Formula; Space group; Case; Functional; Remark; Result
hexagonal CaPt4Sn2Y; P-6m2; Au substituting for Pt (AuPt) (next to 3 Ca, 4 Pt, 3 Sn and 1 Y), substitution level 1/16; AM05; doubtful: it includes the strain energy of another functional's geometry; substitutional energy 0.3 eV
hexagonal Ca3Ge2In3Pd(10-10) surface; P-62m; film thickness 6.3 Å; r2SCAN+SOC; -; DOS within ~0.2 eV of E_F 0.816 states/eV per atom
tetragonal C5NbSi4; I-4m2; neutral C antisite on the Si site (CSi) (site 2 of 2), 50-atom host supercell, chemical potentials taken from the elemental phases; r2SCAN+D3(BJ)-ATM; doubtful: it includes the strain energy of another functional's geometry; defect formation energy 3.5 eV
rhombohedral Ge3La; R-3m; Si substituting for Ge (SiGe) (12-fold site), doped with 2.78% silicon; DFT-r2SCAN; doubtful: the k-mesh, or the interpolation on it, may be too coarse; "lattice constant a 6.436 Å; c lattice constant 21.97 Å"
trigonal AgRh2Sr6(11-20) surface; P-31m; film thickness 14.7 Å; BEEF-vdW; -; vacuum work function 2.6 eV
InGa2Al2P5; Cm; neutral P vacancy (next to 1 Al, 2 Ga and 1 In), 30-atom cell; DFT-r2SCAN; -; "avg. 1NN radial relaxation around the defect (+ outward, − inward) -0.185 Å; max. displacement of host atoms 0.746 Å"
monoclinic Hg2STe5Zn4; Cm; neutral Zn vacancy (VZn) (site 4 of 4), 36-atom host supercell, chemical potentials taken from the elemental phases; DFT-r2SCAN; -; defect formation energy 2.8 eV
tetragonal CuNi2W; P4/mmm; -; SevenNet-l3i5 (machine-learned potential); -; volume per atom 12 A^3/atom
monoclinic CFLaN2; P2_1/m; -; DFT-PBEsol; -; volume per atom 13 A^3/atom
Ni4GeSi; P4mm; neutral Ni vacancy (5-fold site), 24-atom cell; DFT-HSE06; -; DOS within ~0.4 eV of E_F 0.210 states/eV per atom
triclinic AsGe2La6Te3; P-1; neutral Ge interstitial (Ge_i), 36 atoms/cell; DFT-r2SCAN; -; DOS within ~0.4 eV of E_F 0.298 states/eV per atom
hexagonal AgCu6In; P-6m2; -; BEEF-vdW; -; DOS within ~0.4 eV of E_F 0.259 states/eV per atom
Nb10C7; C2/m; -; DFT-r2SCAN; doubtful: it includes the strain energy of another functional's geometry; formation energy from the elements -0.7 eV per atom
monoclinic HgMg3Te4; Cm; -; DFT-r2SCAN; -; conduction-band effective mass 0.12 mₑ
monoclinic B2CaNi7Sr2; C2/m; Pt substituting for Ni (PtNi) (6-fold site), substitution level 1/21; rev-vdW-DF2; -; DOS within ~0.4 eV of E_F 0.375 states/eV per atom
rhombohedral Co2Ga4IrNi(11-20) surface; R-3m; film thickness 4.1 Å; DFT-HSE06; -; "DOS within ~0.2 eV of E_F 0.310 states/eV per atom; largest local magnetic moment (spin contribution) 1.887 μB"